Simulation summary

Calculations on As on Si's site next to interstitial F in α-quartz SiO2 (P3221) (charge +1, spin 1/2, about C1 symmetry, nucleus: O with 2 Si at 1.59 to 1.61 Å, 4.11 Å from the atom with the most spin) with r2SCAN on HSE06 geometries (remark: in a test radical the isotropic part was over 25% off the all-electron value) yield a ¹⁷O isotropic hyperfine coupling constant of -8.91 MHz and a ¹⁷O dipolar hyperfine coupling T (A∥ = a_iso + 2T) of -3.12 MHz.

With HSE, we obtain for Y on Hf's site next to a vacancy of O in monoclinic HfO2 (P21/c) (charge 0, spin 1/2, on the O site with 3 Hf at a mean 2.08 Å, about C1 symmetry, nucleus: O with 2 Hf at 2.02 to 2.04 Å and 1 Y at 2.23 Å, 3.68 Å from the atom with the most spin) a ¹⁷O isotropic hyperfine coupling constant of -6.45 MHz, a ¹⁷O dipolar hyperfine coupling T (A∥ = a_iso + 2T) of -1.85 MHz, a ¹⁷O quadrupolar coupling constant C_Q of 1.36 MHz, an asymmetry of the EFG tensor of 0.42, a spin-up minus spin-down electron count in the atom's Voronoi cell of 0.029 electrons and a site-projected net spin of s character (PAW sphere) of 0.001 electrons.

Calculations on the V_O defect in alpha-aluminum(III) oxide (charge -1, spin 1/2, about C1 symmetry, nucleus: O with 4 Al at 1.84 to 1.95 Å, 3.15 Å from the atom with the most spin) with HSE (remark: this charge is never the stable one) yield a ¹⁷O isotropic hyperfine coupling constant of -25.3 MHz, a ¹⁷O dipolar hyperfine coupling T (A∥ = a_iso + 2T) of -2.25 MHz, a ¹⁷O quadrupolar coupling constant C_Q of 1.79 MHz, an asymmetry of the EFG tensor of 0.80, a spin-up minus spin-down electron count in the atom's Voronoi cell of 0.022 electrons and a site-projected net spin of s character (PAW sphere) of 0.003 electrons.